First-principles data

Compound  Symmetry  System  Method  Remark  Result
amorphous oxide of In and Ga in the atomic ratio 1:5  -  Ga atom (bonded to 5 O; 3.06 Å from the defect) at interstitial H (charge +1; as a hydroxyl; nearest metals Ga at 2.5 Å, In at 2.6 Å, Ga at 2.6 Å, Ga at 2.7 Å and In at 2.8 Å)  HSE06 on r²SCAN geometries  such values missed their lab check; a learned potential made the glass  quadrupole interaction constant C_Q of the ⁷¹Ga nucleus 22.1 MHz
substitutional F on the O site in amorphous In-Zn-O (In:Zn = 1:3)  -  in place of an O atom that was bonded to two Zn (1.99, 2.02 Å) and two In (2.13, 2.30 Å)  DFT-HSE06  a learned potential made the glass; not checked against measurements; one site in one model; one of its charges may have a lower form; includes a lasting rearrangement of the glass  charge-state transition level (-1/+1) under the CBM -1.11 eV
Q³ α-cristobalite SiO2(101) surface (4.9 SiOH nm⁻²)  -  band of the Si-O stretch of OH bonded to Si (mixed with the motion of the slab's own bonds; bend of OH bonded to Si; 5 modes per cell) at the reacting site before the step O-Ru(C5H5)(CO)2* + H2O → O-Ru(OH)(CO)2* + CpH (earlier: RuCpEt(CO)2 binds at O-H and loses Et as C2H6), cell area 1.6 nm²  DFT-PBEsol  such values missed their lab check in r2SCAN+rVV10  ω_harm (intensity-weighted mean) 895 1/cm
aqueous SiF3-NHCH3 + HF + H3O⁺ reaction (Si–N cleavage, SiCN cluster model)  -  3 more waters included explicitly, 1 mol dm⁻³ etchant with its components already associated, proceeds associatively  DLPNO-CCSD(T)/CBS//B3LYP-D4 plus ωB97M-V/SMD solvation  this method missed its lab check  reactant-complex free energy at 25 °C, referenced to the free reactants 31.8 kJ/mol; ΔG of the first intermediate (adduct) vs. separated reactants at 25 °C -37.2 kJ/mol; Gibbs free energy change from the separated reactants to the second intermediate, an adduct, at 25 °C -75.1 kJ/mol; TS3 free energy vs. free reactants (H transfer with Si-N bond rupture, 25 °C) -1.1 kJ/mol; relative free energy of the product complex (PC) at 25 °C, with the sum of the isolated reactants set to zero -115.5 kJ/mol
trivalent Si center back-bonded to two Si atoms and one O atom near the Si(001)/HfSiO4 interface  -  0.7 Å into the Si from interface 1, the upper (001) face of Si against HfSiO4, total charge 0, reaction: Si• + H2O → Si-OH + H  RPBE  one path at one site in one model; the released atom ends up bonded, not free; more than one step, with one saddle converged; not checked against measurements  E_TS relative to neutral DB + H2O(g) 0.80 eV
alpha-alumina  -  Ta interstitial, charge 0, spin 1/2, about C1 symmetry, nucleus: Al with 5 O at 1.84 to 2.09 Å, 2.58 Å from the atom with the most spin  DFT-HSE06  the isotropic part lacks core polarization  ²⁷Al principal hyperfine constant A_ii (smallest in magnitude) -84.7 MHz; intermediate-magnitude principal value of the ²⁷Al hyperfine tensor -86.0 MHz; largest-magnitude principal value of the ²⁷Al hyperfine tensor -89.8 MHz
monoclinic zirconia  P2_1/c  Pt substituting for Zr, N↑ − N↓ equivalent to 0 μB at q = -2 and 1 μB at q = -3  DFT-r2SCAN  one charge is never the lowest (negative U); one charge would lose its carrier to a band; from an extrapolated curve; such values missed their lab check  energy released on relaxing charge state -3 from the equilibrium geometry of charge state -2 to its own 1.07 eV; S (q = -3, from the q = -2 geometry) 27
bond scission in Ti(CH3)Cl3* to give TiCl3* and CH3* on Al-terminated Al3Ti(110) with a pre-existing Ti adlayer of 17.9 atoms per nm²  -  surface cell area 1.4 nm²  optB88-vdW//rev-vdW-DF2  the same calculation in rev-vdW-DF2 missed its lab check on clean surfaces' barriers; the saddle has no imaginary mode on a rigid slab; the surface itself rearranges  transition-state energy relative to the gas-phase reactant -6.08 eV
CdTe (F-43m) at a substitutional I doping level of 9.0×10²⁰ cm⁻³ (Te-site dopant fraction x = 6.25%)  -  neutral dopants in a periodic supercell, undoped r2SCAN+rVV10 lattice parameters  DFT-r2SCAN  not checked against measurements; rough, as the carriers share unlike valleys  mean Δa/a_0 (free cell) 0.621 %; Δa/a per unit doping concentration 6.87 Å^3; theoretical strain-induced band-gap shift (dopant lattice strain only) -0.060 eV
the aqueous half-reaction [TeO2F3(OH)]²⁻ + 2 H⁺ + 2 e⁻ ⇌ [TeOF3(OH)]²⁻ + H2O  -  -  ωB97M-V/C-PCM//B3LYP-D4 with no outer waters  the same calculation in ωB97M-V/SMD missed its lab check  E° vs SHE 1.04 V
Si0.5Ge0.5(100)-(2×1):H surface (one H per dimer atom)  -  reaction Si-H* + SiH3(NiPr2) → Si-SiH3* + HNiPr2 (ligand exchange on a hydrogen-ended surface), 1.22 nm² surface cell  HSE06-D3(BJ)//r²SCAN+rVV10  not checked against measurements; a higher saddle may lie on the way; one random arrangement of the alloy; the by-product is still bonded  E_a,rev (from adsorbed products) 0.44 eV
bare Pd(111)  -  C atom (bonded to 3 C and Ru) of intact adsorbed Ru(EtCp)2, coverage 0.95 per nm²  RPBE ΔSCF on r²SCAN+rVV10 geometries  not checked against measurements; partly dissociated, with a bond stretched by over 18%  core-level C 1s binding-energy shift (relative to C bonded to 3 C and Ru in gaseous Ru(EtCp)2, after adding the adsorbate-free surface's work function) -0.21 eV